First-principles data

Ga on C's site in C (space group Fd-3m) (charge 0, spin 1/2, about C3v symmetry, nucleus: C with 4 C at 1.52 to 1.55 Å, 5.29 Å from the atom with the most spin, mean of 3 alike) was studied in r²SCAN on HSE06 geometries (remark: in a test radical the isotropic part was over 25% off the all-electron value), where its ¹³C isotropic hyperfine parameter a_iso equals 3.11 MHz and its dipolar part of the ¹³C hyperfine interaction, (A∥ − A_iso)/2 equals 1.36 MHz.
Within HSE06, Cd on Si's site in 4H-SiC (space group P63mc) (4H polytype, charge 0, spin 1, on the hexagonal site of Si, about Cs symmetry, nucleus: C with 3 Si at 1.84 to 1.86 Å and 1 Cd at 2.20 Å, with the most spin, mean of 3 alike) is found to have a ¹³C isotropic hyperfine parameter a_iso of 17.6 MHz, a dipolar part of the ¹³C hyperfine interaction, (A∥ − A_iso)/2 of 19.1 MHz, a N↑ − N↓ in the atom's Voronoi cell of 0.412 electrons, a spin-up minus spin-down s occupation in the atom's PAW sphere of 0.012 electrons and an atomic p spin population ρ_p (PAW sphere) of 0.224 electrons.